{"compound": "Ge₃C", "space_group": "P3m1", "system": "substitutional Ga on the Ge site (next to 4 Ge), 1-in-27 replacement", "method": "DFT-PBEsol", "electronic density of states near the Fermi level (within about 0.4 eV) [states/eV per atom]": 0.212}
{"compound": "rutile-type iridium(IV) oxide", "method": "r²SCAN+rVV10", "electronic density of states near the Fermi level (within about 0.4 eV) [states/eV per atom]": 0.475}
{"compound": "SbTaS₂Se₂", "space_group": "P-6m2", "method": "DFT (LDA)", "electronic density of states near the Fermi level (within about 0.4 eV) [states/eV per atom]": 0.562}
{"compound": "Pa₃Sb₄", "space_group": "I-43d", "system": "substitutional Hf on the Pa site, 1-in-12 replacement", "method": "DFT (r2SCAN)", "electronic density of states near the Fermi level (within about 0.4 eV) [states/eV per atom]": 2.084}
{"compound": "Sn₄As₃P", "space_group": "Pm-3m", "system": "substitutional Se on the As site, 1-in-12 replacement", "method": "DFT-PBEsol", "electronic density of states near the Fermi level (within about 0.4 eV) [states/eV per atom]": 0.352}
{"compound": "bcc strontium", "method": "DFT-PBE", "electronic density of states near the Fermi level (within about 0.4 eV) [states/eV per atom]": 1.364, "modulus of rigidity (Hill average) [GPa]": 5.29, "VRH Young's modulus [GPa]": 13.79, "single-crystal elastic constant C11 [GPa]": 13.06, "single-crystal elastic constant C12 [GPa]": 10.94, "single-crystal elastic constant C44 [GPa]": 12.99, "measured": "Sr (Fm-3m): shear modulus 6.03 GPa; Sr (fcc, Fm-3m): Young's modulus 15.7 GPa (300 K, annealed)"}
{"compound": "KLaRuO₄", "space_group": "I4mm", "system": "at a (001) biaxial strain of +3%", "method": "DFT (r2SCAN)", "electronic density of states near the Fermi level (within about 0.4 eV) [states/eV per atom]": 0.668}
{"compound": "CaLaCd2", "space_group": "Fm-3m", "system": "neutral Ca-on-La antisite, 32-atom cell", "method": "DFT-PBEsol", "electronic density of states near the Fermi level (within about 0.4 eV) [states/eV per atom]": 0.703}
{"compound": "Si₈CGe₇", "space_group": "Amm2", "system": "substitutional Sb on the Ge site (site 2 of 4), dopant: Sb, 14.3%", "method": "DFT-PBEsol", "electronic density of states near the Fermi level (within about 0.4 eV) [states/eV per atom]": 0.150}
{"compound": "W₂MoGe₂Si₄", "space_group": "Cm", "system": "neutral Si vacancy defect (next to 2 Ge, 3 Si and 5 W), 27-atom simulation cell", "method": "DFT-PBE", "electronic density of states near the Fermi level (within about 0.4 eV) [states/eV per atom]": 0.351}
{"compound": "Ba₂NbZrO₆", "space_group": "P4/mmm", "system": "substitutional Ag on the Ba site, 1-in-8 replacement", "method": "DFT-PBE", "electronic density of states near the Fermi level (within about 0.4 eV) [states/eV per atom]": 0.173}
{"compound": "Hf₅N₅O₂", "space_group": "C2/m", "system": "substitutional Zr on the Hf site (next to 4 N and 2 O), 1-in-15 replacement", "method": "DFT (r2SCAN)", "electronic density of states near the Fermi level (within about 0.4 eV) [states/eV per atom]": 0.100}